DFT results

* amorphous indium-zinc oxide (5:1 In:Zn), In atom (neighbours O at 2.13, 2.18, 2.18, 2.18, 2.19 and 2.29 Å; nearest metal In at 3.09 Å; 4.64 Å from the defect) at an O vacancy with one H 2.5 Å away (charge 0; as H on metal; the missing O was bonded to 3 In and 1 Zn; the metals nearest to the vacant site are In at 2.0 Å, In at 2.4 Å, In at 2.5 Å, In at 2.5 Å and Zn at 3.7 Å): HSE06 on r²SCAN geometries (remark: not checked against measurements; a learned potential made the glass; it may ionize in a larger cell; this method's Ga and In couplings were 30 to 70% too small in two measured radicals; the isotropic part lacks core polarization; this form is never the stable one in HSE06) ¹¹⁵In isotropic hyperfine coupling constant 67.3 MHz, ¹¹⁵In hyperfine coupling tensor principal component (smallest in magnitude) 65.8 MHz, intermediate-magnitude principal value of the ¹¹⁵In hyperfine tensor 66.5 MHz, ¹¹⁵In hyperfine coupling tensor principal component (largest in magnitude) 69.5 MHz